First-principles data

| formula | space group | system | theory | result |
|---|---|---|---|---|
| MgAu2 intermetallic | I4/mmm, No. 139 | (103) surface plane | r2SCAN meta-GGA | γ_surf 1.03 J/m^2 |
| Zn5TeSe4 | I-4m2, No. 119 | - | HSE06 hybrid DFT | computed bandgap energy 2.13 eV |
| silver zinc iodide (Ag2ZnI4) | Fddd, No. 70 | - | r2SCAN+D4 | formation energy -0.41 eV atom⁻¹ |
| rhombohedral BiI3 | - | - | r2SCAN+rVV10 | interlayer sliding barrier 1.30 meV Å⁻² |
| 0.95 µm of AlSb, doped to 1e15 cm⁻³ | - | - | VASP (mBJ) | breakdown voltage 31.7 V; electron drift velocity v_d at breakdown 0.550 10⁷ cm/s; electric field for a hole ionisation coefficient of 10⁴ cm⁻¹ 0.377 MV/cm |
| Pd3Ag/Ag/Pd(111) at −2% strain, 0 °C | - | - | RPBE energies in a Boltzmann average over cells with 0 to 3 CO | CO surface coverage 0.50 ML |
| Si51Se | R3 | - | r2SCAN meta-GGA | D_calc 2.38 g/cm³; cohesive energy per atom 4.60 eV atom⁻¹; DOS at E_F 0.066 per eV per atom |
| 10 µm thick 2H-GaN layer with a doping concentration of 5 × 10¹⁵ cm⁻³ | - | - | VASP (PBE) | breakdown voltage 1360 V; log₁₀ of the tunnelling current density J_t at the breakdown voltage -2.50 A/cm²; impact ionization (II) threshold for holes 3.05 eV |
| silver mercury iodide (Ag2HgI4) | I-4, No. 82 | - | r2SCAN+rVV10 | formation energy -0.29 eV atom⁻¹ |
| ErNiPb intermetallic | F-43m, No. 216 | - | DFT (PBEsol) | D_calc 11.15 g/cm³; DOS at E_F 1.29 per eV per atom |
| Zr2Ga3Sn intermetallic | Pmma, No. 51 | (001) surface plane | r2SCAN meta-GGA | vacuum work function 3.98 eV |
| germanium containing 10^20.35 gallium atoms per cm³, grown in a 10^−1 bar hydrogen atmosphere at 400 °C and then heat-treated at 300 °C | - | - | HSE (25% exact exchange in Si, 33% in Ge) defect energies in mass action | decimal logarithm of the hole number density per cubic centimetre 20.35 |
| ZrVSb | P4/nmm | (001) surface | r2SCAN+rVV10 | vacuum work function 3.19 eV |
| Ra3BiBO3 | P6_3/mmc, No. 194 | - | r2SCAN+rVV10 | magnetization M 0.00 μB per atom |
| CuTaTe2 | P21/m | - | r2SCAN+rVV10 | D_calc 9.25 g/cm³; energy relative to the most stable decomposition products 171 meV/atom; cohesive energy per atom 4.53 eV atom⁻¹; DOS at E_F 0.27 per eV per atom |
| Pr2Ni2In intermetallic | P4/mbm, No. 127 | (201) surface plane, treated as non-magnetic | r2SCAN meta-GGA | γ_surf 1.00 J/m^2 |